r2SCAN meta-GGA predicts that SnHg5SeTe5 (space group Pm) has a cell volume per atom of 29.1 Å³/atom.

DFT (PBEsol) predicts that Cu3Pb3Se5Te (space group P3m1) has a cell volume per atom of 22.1 Å³/atom.

HSE12 gives Pd6BiTe2 (space group I4mm) an electronic DOS in a window of about ±0.2 eV centered on the Fermi energy of 0.297 states/eV per atom.

DFT-LDA gives ordered Zn0.5Hg0.5S (space group P3m1) (2 GPa) an electron effective mass of 0.06 mₑ.

DFT-LDA predicts that SrNbF6 (space group Fm-3m) (uniaxial [110] strain of -1.2%) has a cell volume per atom of 20.1 Å³/atom.

HSE06 hybrid DFT predicts that Pb6CdS7 (space group I4/mmm) has a calculated energy gap of 1.23 eV.

LAK gives B11 TiAg (space group P4/nmm) (+1.6% uniaxial strain along [110]) (remark: doubtful) a Fermi velocity averaged over the Fermi surface of 4.549 10⁵ m/s.

PBEsol+D3(BJ)-ATM predicts that Ce2N2Cl5 (space group Cmmm) has a cell volume per atom of 24.9 Å³/atom.

DFT (PBEsol) gives SrMnAl3 (space group Pm-3m) an incompressibility of 75 GPa.

SevenNet-0 (machine-learned potential) gives HfNi2Sb (space group Fm-3m) (remark: without LO-TO splitting) a highest-frequency Γ mode without LO–TO splitting of 147 cm⁻¹.

vdW-DF3-opt1 gives Ir3Si2 (space group P-3m1) (+1% biaxial strain in the (0001) plane) a cell volume per atom of 14.3 Å³/atom.

DFT-LDA predicts that CoI3 (space group C2/m) (+1.6% uniaxial strain along [010]) has a calculated lowest direct bandgap of 0.541 eV.